The etch step (*Si)2(*SiCl)SiCl + HCl(g) → (*Si)2SiCl2 + *SiHCl (HCl breaking the Si-Si dimer bond) on (2×1) Si(100) with Cl on every dimer atom, one each (1.18 nm² cell) was studied in ωB97M-V//r2SCAN+rVV10 (remark: not checked against measurements), where its adsorption energy before reaction (negative if bound) equals -0.15 eV and its reaction energy (from the separated reactants to the product) equals -0.20 eV. The etch step (*O)2SiF(OH) + HCl(g) → (*O)2SiClF + H2O(g) (HCl replacing OH) on hydroxylated (0001) surface of α-quartz SiO2 with 9.7 geminal Si-OH groups per nm² (1.44 nm² cell) was studied in HSE06-D3(BJ)//r2SCAN+rVV10 (remark: not checked against measurements), where its adsorption energy before reaction (negative if bound) equals -0.31 eV, its reaction energy (from the separated reactants to the separated products) equals 0.58 eV, its reaction energy (from the separated reactants to the adsorbed products, before desorption) equals 0.11 eV and its desorption energy of the gaseous product equals 0.47 eV. Within HSE06-D3(BJ)//r2SCAN+rVV10 with a ωB97M-V cluster correction, the reaction SiH3CH3(g) + H* → SiH2CH3* + H2(g) (exchange with a surface group; the two bonds swap partners) at a surface Ge atom next to Si on (001)-oriented silicon with a chemisorbed hydrogen adlayer (2×1 reconstruction) (2.36 nm² cell) (remark: not checked against measurements) is found to have an adsorption energy before reaction (negative if bound) of -0.33 eV and a reaction energy (from the separated reactants to the separated products) of -0.31 eV.